DFT results

We ran DFT-r2SCAN on a neutral vacant platinum site (next to 2 Au, 8 Pt and 2 Sn) in Pt6AuSn (space group No. 123) (pure-element reservoirs, 32-atom supercell) and found that its formation energy E_f is 0.61 eV.
We ran PBEsol+D3(BJ) on SrCu2Al3 (space group P6/mmm) (remark: doubtful) and found that its average DOS within approximately ±0.4 eV of the Fermi level is 0.336 states/eV per atom.
We ran HSE12s on the Li4SeO5 (001) surface (space group No. 15) (d_slab = 3.9 Å) and found that its calculated band gap is 5.15 eV.
When Ba substituting for Sr (14-fold site) in Sr5Al6 (space group P-6m2) (1 in 20) is calculated with OFR2, the average DOS within approximately ±0.4 eV of the Fermi level is 0.586 states/eV per atom.
We ran DFT (LDA) on the cubic magnesium silicide (111) surface (d_slab = 3.7 Å) and found that its calculated band gap is 0.71 eV. Experimentally, bulk Mg2Si (antifluorite, Fm-3m) has a band gap of 0.77 eV (0 K).
We ran DFT-r2SCAN on HfTiRh2Si2 (space group No. 31) and found that its isotropic aggregate VS is 3.383 km s⁻¹ and its θD from the mean sound velocity is 455.1 K.
We ran PET-OMat-S (machine-learned potential) on the Sc2S (10-10) surface (space group No. 194) (d_slab = 8.9 Å) and found that its surface energy per unit area is 1.13 J/m².
When the (101) surface of PtTe (space group P42/mmc) (6.8 Å film) is calculated with r²SCAN+SOC, the work function φ is 5.11 eV.
When gold substituting for mercury (site 1 of 4) in CdHg4Zn3Te8 (space group No. 8) (sublattice concentration 1/12) is calculated with DFT-r2SCAN, the unit cell dimension a is 7.790 angstrom, the b lattice parameter is 4.501 angstrom, the c is 29.79 angstrom, the ⟨d⟩ from the doped site to its 4 NNs is 2.711 angstrom and the relative variation of the volume per atom is -0.832 %.
We ran DFT (LDA) on the LaGa3 (001) surface (space group No. 12) (d_slab = 13.9 Å) and found that its average DOS within approximately ±0.2 eV of the Fermi level is 0.370 states/eV per atom.
We ran DFT-HSE06 on the Rh5Cu (110) surface (space group No. 12) (d_slab = 13.6 Å) and found that its average DOS within approximately ±0.2 eV of the Fermi level is 0.942 states/eV per atom.
When the (100) surface of KO3I (space group P21/m) (8.3 Å film) is calculated with SCAN (remark: doubtful: it includes the strain energy of another functional's geometry), the surface energy per unit area is 0.31 J/m².
We ran DFT-r2SCAN on the Nb4AlC2P (11-20) surface (space group No. 187) (d_slab = 6.4 Å) and found that its work function φ is 3.73 eV.
We ran DFT-r2SCAN on the (100) surface of Ni4Zn3Ge (space group I4/mmm) (7.7 Å film) and found that its average DOS within approximately ±0.2 eV of the Fermi level is 0.502 states/eV per atom.
When calcium substituting for barium (site 2 of 2) in Ba3Fe2AlO9 (space group No. 164) (sublattice concentration 1/9) is calculated with DFT-r2SCAN, the unit cell dimension a is 5.517 angstrom, the c is 6.765 angstrom, the ⟨d⟩ from the doped site to its 12 NNs is 2.688 angstrom and the relative variation of the volume per atom is -0.789 %.
We ran DFT-HSE06 on the Nb2Co3Cu (010) surface (space group No. 40) (d_slab = 4.1 Å) and found that its work function φ is 3.90 eV.